DFT results

Compound & System & Method & Result \\
\hline
gaseous Rh(hfac)(C2H4)⁺ & doublet, cation of: (ethylene)(hexafluoroacetylacetonato)rhodium & ωB97X-D3(BJ) & smallest rhodium–oxygen internuclear separation (central atom to ligand) 1.933 Å; longest centre–ligand distance r$_{max}$(Rh–O) 1.970 Å; Rh–C distance (center to ligand) 2.230 Å; smallest C2H4-Rh-O angle 89 degrees; largest C2H4-Rh-O angle 177 degrees; O–Rh–O interatomic angle 94 degrees \\
gaseous Rh(hfac)(C2H4) & name: (ethylene)(hexafluoroacetylacetonato)rhodium & ωB97X-D3(BJ) & smallest rhodium–oxygen internuclear separation (central atom to ligand) 1.969 Å; longest centre–ligand distance r$_{max}$(Rh–O) 2.036 Å; Rh–C distance (center to ligand) 2.096 Å; smallest C2H4-Rh-O angle 91 degrees; largest C2H4-Rh-O angle 176 degrees; O–Rh–O interatomic angle 93 degrees \\
gaseous Rh(OMe)2⁺ & singlet, rearranged, cation of: dimethoxorhodium & ωB97X-D3(BJ) & Rh-O distance (min.) 2.005 Å \\